Fe2Ti2O7 (space group No. 8); r2SCAN+U; volume 11.4 Å3/atom
Lu2Mn3O6 (space group P-1), double counting: following, kelvin: 600; PBEsol+DMFT at 600 K; DMFT magnetic-ion character of the band-edge states (lesser of the two edge values, 0 if there is no gap or a broad band defines it) 0.0 %; mean persistent Mn moment (DMFT) 4.8 Bohr magnetons
LuTl2 (space group No. 139); r²SCAN; volume 26.5 Å3/atom
TlInF4 (space group No. 63); r²SCAN; r2SCAN-calculated ε_inf 2.53
Li4CrN3 (space group Ibca); r²SCAN; calculated density 2.73 g/cm³; energy above the convex hull of competing phases 55 meV per atom; cohesive energy (E_coh) 3.76 eV atom⁻¹
MgFe2As2 (space group No. 13); r2SCAN, by a search for non-collinear orders; total magnetization from a noncollinear calculation 0.00 μB per formula unit
NaLa4NiO8 (space group No. 12), double counting: following, kelvin: 600; PBEsol+DMFT at 600 K, paramagnetic; Eg (DMFT, paramagnetic) 1.4 eV; largest long-time local moment (z component, paramagnetic DMFT) 1.0 Bohr magnetons; maximum DMFT instantaneous local moment √⟨m_z²⟩ 1.33 Bohr magnetons
KFe2Te3 (space group No. 11); r²SCAN; calculated density 4.63 g/cm³; energy above the convex hull of competing phases -12 meV per atom; cohesive energy (E_coh) 3.31 eV atom⁻¹
RbPS3 (space group C2221); HSEsol; calculated band gap 3.93 eV
Cs3FeCl2F4 (space group No. 123); r²SCAN; magnetic moment 0.00 μ_B/atom
ZrI3 (space group R32); mBJ; calculated offset of the smallest direct gap above Eg from the modified Becke–Johnson (mBJ) potential 0.11 eV
La2Th2O7 (space group No. 115); G0W0@r2SCAN; calculated minimum direct gap minus fundamental gap from G0W0, excluding exciton binding 0.05 eV
ThGe2O6 (space group C2/m); r²SCAN; volume 12.4 Å3/atom
LiGdAl4 (space group No. 216); r²SCAN; E_f -0.28 eV atom⁻¹
ZrCl3 (space group No. 11); r2SCAN+D4; calculated density 3.30 g/cm³; energy above the convex hull of competing phases 40 meV per atom [experiment: ZrCl3 (phase not stated): density = 3 g/cm³ (291 K)]
Rh2UO6 (space group No. 162); r2SCAN+U; calculated density 8.55 g/cm³; energy above the convex hull of competing phases 49 meV per atom
NaPbBrF2 (space group I4mm); r2SCAN+rVV10; magnetic moment 0.00 μ_B/atom
CuFeF5 (space group No. 2); PBE; volume 13.0 Å3/atom
rock-salt RbBr (space group Fm-3m); PBE; calculated density 3.18 g/cm³; energy above the convex hull of competing phases -1137 meV per atom; cohesive energy (E_coh) 2.85 eV atom⁻¹ [experiment: density = 3.35 g/cm³ (face-centred cubic), cohesive energy = 139.3 kcal/mol]
NaFe2F6 (space group No. 12); PBE; calculated density 3.34 g/cm³; energy above the convex hull of competing phases -23 meV per atom; cohesive energy (E_coh) 4.27 eV atom⁻¹
K2CuVS4 (space group Fddd); PBE; magnetic moment 0.00 μ_B/atom
Ra2PbO4 (space group Pnma); r²SCAN; calculated density 8.19 g/cm³; energy above the convex hull of competing phases 113 meV per atom; cohesive energy (E_coh) 4.45 eV atom⁻¹
V5Ga4 (space group No. 193); PBE; calculated band gap 0.00 eV
TlIF6 (space group R3); r²SCAN; calculated density 5.13 g/cm³; energy above the convex hull of competing phases 45 meV per atom; cohesive energy (E_coh) 2.80 eV atom⁻¹